Calculated properties

Compound, Space group, Case, Theory, Result
Ta-Pd compound TaPd5, Cmmm, "(010)-plane biaxial strain: +2.4%, cell clamped out of plane", WC, density of states within about 0.2 eV of the Fermi level 0.543 states/eV per atom
W-Ru-Cu compound WRu2Cu, P4/mmm, in the WPt2Cu lattice, mBEEF, density of states within about 0.2 eV of the Fermi level 1.211 states/eV per atom
TaCo2P2, P-3m1, -, PBEsol, density of states within about 0.2 eV of the Fermi level 0.531 states/eV per atom; shear modulus (Hill average) 100.7 GPa; Young's modulus (Hill average) 263.7 GPa; elastic constant C11 349.9 GPa; elastic constant C12 168.9 GPa; elastic constant C13 170.8 GPa
V6CN2, P312, -, HSE12, density of states within about 0.2 eV of the Fermi level 0.280 states/eV per atom; shear modulus (Hill average) 166.6 GPa; Young's modulus (Hill average) 423.7 GPa; elastic constant C11 526.3 GPa; elastic constant C12 189.4 GPa; elastic constant C13 202.0 GPa
BaZn2AgSi (barium zinc silver silicide), I4mm, in the BaMg2AgSi lattice, LDA (VWN), density of states within about 0.2 eV of the Fermi level 0.444 states/eV per atom
Ti-Mo-Pt-Al compound Ti3Mo3PtAl, R3, -, TM, density of states within about 0.2 eV of the Fermi level 0.928 states/eV per atom
Sr-Sn compound SrSn4, I4/mmm, -, r2SCAN, density of states within about 0.2 eV of the Fermi level 0.431 states/eV per atom
VWSe2Te2, P-6m2, -, rVV10, density of states within about 0.2 eV of the Fermi level 0.261 states/eV per atom; spin polarisation near the Fermi level -4.38 %; shear modulus (Hill average) 22.00 GPa; Young's modulus (Hill average) 55.83 GPa; elastic constant C11 106.0 GPa; elastic constant C12 39.00 GPa
HfZr2N, Immm, -, PBEsol, density of states within about 0.2 eV of the Fermi level 0.569 states/eV per atom; mean Fermi velocity 3.762 10⁵ m/s; shear modulus (Hill average) 54.65 GPa; Young's modulus (Hill average) 145.8 GPa; Poisson's ratio (Hill average) 0.334; longitudinal speed of sound in a polycrystal 4.978 km/s
SrMoF6 (strontium molybdenum fluoride), I4/m, "under uniaxial strain of +2% in the [110] direction, other dimensions fixed", PBEsol, density of states within about 0.2 eV of the Fermi level 0.967 states/eV per atom; spin polarisation near the Fermi level 100 %; largest spin moment on one atom 1.237 μB
TaSi, P-6m2, on the lattice of TaAs, vdW-DF3-opt2, density of states within about 0.2 eV of the Fermi level 1.129 states/eV per atom; mean Fermi velocity 2.841 10⁵ m/s
Ba-In compound Ba5In, P4/mmm, -, TASK, density of states within about 0.2 eV of the Fermi level 1.111 states/eV per atom